Calculations on substitutional boron on the aluminum site complexed with substitutional beryllium on the aluminum site in wurtzite AlN (lowest-energy structure taken separately for each charge) with DD-r2SCAN (remark: not checked against measurements) yield a minimum eigenvalue of the elastic dipole tensor P(q = -1), electron chemical potential at the VBM (positive for a defect that expands the host) of -23.9 eV, a middle eigenvalue of the elastic dipole tensor, charge state -1, EF at the valence band maximum (positive for lattice expansion) of -16.1 eV and a largest principal elastic dipole component, q = -1, Fermi level referenced to and set at the VBM (positive sign for lattice dilation) of -14.3 eV.